{"compound": "Ge₂N₂O", "space_group": "#8", "system": "Rh atom occupying a Ge lattice site, sublattice concentration 1/12", "method": "DFT (LDA)", "net spin magnetic moment per cell [Bohr magnetons]": 1, "largest on-site spin moment [Bohr magnetons]": 0.516}
{"compound": "In7Al28As12S2Sb21", "space_group": "P1", "system": "middle pair", "method": "DFT-r2SCAN", "theoretical energy gap between occupied and unoccupied states [eV]": 0.000}